Simulation summary

With r²SCAN, we obtain for SrLaNi2As2 [P-3m1, No. 164] a wavelength (dip in reflectance) of 510 nm and a reflectance (dip in reflectance) of 28 %. With r²SCAN, we obtain for Rh2VSn [I4/mmm, No. 139] a wavelength (dip in reflectance) of 580 nm and a reflectance (dip in reflectance) of 47 %. With r²SCAN, we obtain for Y2InGa [P4/mmm, No. 123] a wavelength (dip in reflectance) of 530 nm and a reflectance (dip in reflectance) of 54 %. With r²SCAN, we obtain for Mg3ZrIn4 [I4/mmm, No. 139] a wavelength (dip in reflectance) of 660 nm and a reflectance (dip in reflectance) of 61 %. With r²SCAN, we obtain for LaGa3Ge [Cmcm, No. 63] a wavelength (dip in reflectance) of 700 nm and a reflectance (dip in reflectance) of 61 %. With r²SCAN, we obtain for TiMnIr2 [Fm-3m] a wavelength (dip in reflectance) of 740 nm and a reflectance (dip in reflectance) of 50 %. With r²SCAN, we obtain for Sc5Ru3 [P4/mmm, No. 123] a wavelength (dip in reflectance) of 500 nm and a reflectance (dip in reflectance) of 39 %. With r²SCAN, we obtain for Y2RuGa [P4/mmm, No. 123] a wavelength (dip in reflectance) of 500 nm and a reflectance (dip in reflectance) of 46 %. With r²SCAN, we obtain for LaPdAu [Cmcm, No. 63] a wavelength (dip in reflectance) of 440 nm and a reflectance (dip in reflectance) of 37 %. Calculations on Sc6As2TeSe3 [C2/m, No. 12] with r²SCAN yield a wavelength (dip in reflectance) of 650 nm and a reflectance (dip in reflectance) of 19 %. With r²SCAN, we obtain for MgZrGe [Pnma, No. 62] a wavelength (dip in reflectance) of 510 nm and a reflectance (dip in reflectance) of 46 %. With r²SCAN, we obtain for filled skutterudite TbFe4P12 a wavelength (dip in reflectance) of 480 nm and a reflectance (dip in reflectance) of 44 %. Calculations on LaNiCN [P4/nmm, No. 129] with r²SCAN yield a wavelength (dip in reflectance) of 680 nm and a reflectance (dip in reflectance) of 25 %. Calculations on LaRu2GeC [Cmcm, No. 63] with r²SCAN yield a wavelength (dip in reflectance) of 550 nm and a reflectance (dip in reflectance) of 45 %. Calculations on YAu2ZnGa2 [P-3m1] with r²SCAN yield a wavelength (dip in reflectance) of 430 nm and a reflectance (dip in reflectance) of 46 %. Calculations on CuAuO2 [C2/m, No. 12] with r²SCAN yield a wavelength (dip in reflectance) of 480 nm and a reflectance (dip in reflectance) of 31 %. Calculations on LaAuGe [P-6m2] with r²SCAN yield a wavelength (dip in reflectance) of 630 nm and a reflectance (dip in reflectance) of 38 %. With r²SCAN, we obtain for Y6As2TeS3 [C2/m, No. 12] a wavelength (dip in reflectance) of 610 nm and a reflectance (dip in reflectance) of 16 %. Calculations on Sc2InS4 [Fd-3m, No. 227] with r²SCAN yield a wavelength (dip in reflectance) of 600 nm and a reflectance (dip in reflectance) of 12 %. Calculations on ZnF3 [R-3c, No. 167] with r²SCAN yield a wavelength (dip in reflectance) of 560 nm and a reflectance (dip in reflectance) of 41 %. With r²SCAN, we obtain for BaCaSi [P-62m, No. 189] a wavelength (dip in reflectance) of 480 nm and a reflectance (dip in reflectance) of 40 %. Calculations on Ti5FeIr4 [P4/mmm, No. 123] with r²SCAN yield a wavelength (dip in reflectance) of 440 nm and a reflectance (dip in reflectance) of 52 %. With r²SCAN, we obtain for Ra2ScIrO6 [Fm-3m, No. 225] a wavelength (dip in reflectance) of 430 nm and a reflectance (dip in reflectance) of 10 %. With r²SCAN, we obtain for Cu3SF2 [Imm2] a wavelength (dip in reflectance) of 440 nm and a reflectance (dip in reflectance) of 18 %.